At the PBEsol ΔSCF on r²SCAN+rVV10 geometries level, a surface Al atom (bonded to F and 4 O, and to F of the adsorbate; 1.6 Å below the adsorbate-free surface's top heavy atom) beside intact adsorbed ClF3 on amorphous Al2O3 with 7.2 F per nm² (coverage 0.90 per nm²) (remark: its lab check passed, but had no case like this; one small patch, and a learned potential made the glass; the surface is metastable, as it has a lower form; partly dissociated, with a bond stretched by over 18%; a bond of the surface opens) shows a ΔBE(Al 2p3/2) vs. the substrate peak of 0.57 eV. At the r²SCAN ΔSCF on r²SCAN+rVV10 geometries level, a surface Al atom (bonded to 4 N, and to Ga of the adsorbate; 1.0 Å below the adsorbate-free surface's top heavy atom) beside reacted GaMe3 (split into CH3Ga (on Al and N) and 2 × CH3 (on Al)) on bare AlN(10-10) (coverage 1.08 per nm²) (remark: its lab check passed, but had no case like this; other products may be lower) shows a ΔBE(Al 2p3/2) vs. the substrate peak of 0.02 eV, an initial-state contribution to the substrate-referenced aluminum 2p3/2 binding-energy shift of -0.02 eV and a ΔBE_final(Al 2p3/2) vs. substrate peak of 0.04 eV. At the RPBE ΔSCF on r²SCAN+rVV10 geometries level, a surface Al atom (bonded to 6 Ru and 3 Al, and to Sn of the adsorbate; 0.1 Å below the adsorbate-free surface's top heavy atom; one of 2 alike) beside intact adsorbed Sn(NMe2)4 on bare RuAl(110) (coverage 1.00 per nm²) (remark: its lab check passed, but had no case like this; partly dissociated, with a bond stretched by over 18%; at best metastable, as a reacted form is lower) shows a ΔBE(Al 2p3/2) vs. the substrate peak of 0.12 eV. According to PBEsol ΔSCF on r²SCAN+rVV10 geometries, a surface Al atom (bonded to 6 Ni and 4 Al, and to Zn of the adsorbate; level with the adsorbate-free surface's top heavy atom) beside reacted ZnMe2 (split into CH3Zn (on Al and Ni) and CH3 (on Al and Ni)) on bare NiAl(110) surface (1.08 nm⁻² coverage) (remark: its lab check passed, but had no case like this; other products may be lower) has a ΔBE(Al 2p3/2) vs. the substrate peak of -0.06 eV. At the r²SCAN ΔSCF on r²SCAN+rVV10 geometries level, an Al atom (bonded to 2 C and Cl, and to O of the surface) of intact adsorbed AlMe2Cl on α-cristobalite SiO2(101) surface with 2.4 OSi(CH3)3 and 2.4 OH groups per nm² (0.61 nm⁻² coverage) (remark: not checked against measurements; one of several forms of this termination) shows an Al 2p3/2 core-level shift with respect to Al bound to 2 C and Cl in gaseous dimethylaluminum chloride of -2.08 eV, an initial-state part of the Al 2p3/2 shift (relative to Al bonded to 2 C and Cl in gaseous AlMe2Cl) of -1.06 eV and a final-state (screening) part of the Al 2p3/2 shift (relative to Al bonded to 2 C and Cl in gaseous AlMe2Cl) of -1.02 eV.